Computed values

Crystal & Symmetry & Functional & ΔE(VB1–VB2) [eV] \\
\hline
C₈H₁₂N₂O₆ & P2₁/c, #14 & r2SCAN+rVV10 & 0.00 \\
NaPm(SO₄)₂ & P2₁/m, #11 & DFT (r2SCAN) & 0.00 \\
Cs₂SnBr₅F & I4mm, #107 & r2SCAN+rVV10 & 0.12 \\
BaAgSeBr & R-3m & r2SCAN+rVV10 & 0.00 \\
AlNSBr₃ & P2₁/c, #14 & r2SCAN+rVV10 & 0.03 \\
C₈H₈N₂Se & P2₁/c, #14 & r2SCAN+rVV10 & 0.00 \\
C₁₀H₁₀N₄O₈U & P-1, #2 & r2SCAN+rVV10 & 0.01 \\
Tl₂(SH)Br & P2₁/m, #11 & r2SCAN+rVV10 & 0.13 \\
LiSr₂InB₄O₁₀ & P2₁/c, #14 & DFT (r2SCAN) & 0.00 \\
rubidium potassium rhenium oxide Rb₄KReO₆ & C2/m, #12 & DFT (r2SCAN) & 0.00 \\
double perovskite Sr₂NdTaO₆ & - & DFT (r2SCAN) & 0.00 \\
sodium barium phosphide Na₄Ba₃P₄ & Immm, #71 & r2SCAN+rVV10 & 0.05 \\